Calculated properties

Within r²SCAN+rVV10, initially bare RuAl(110), after adsorbing 4.0 S per nm² (1.00 nm² cell) (remark: from a provisional projection; r2SCAN+rVV10's magnetism here may be an artefact) is found to have a mean S-Ru ICOHP (added S bonded to 1 Al and 2 Ru) of -3.45 eV, a mean S-Ru bond order ICOBI (added S bonded to 1 Al and 2 Ru) of 0.59, a mean S-Al ICOHP (added S bonded to 1 Al and 2 Ru) of -4.03 eV and a mean S-Al bond order ICOBI (added S bonded to 1 Al and 2 Ru) of 0.53.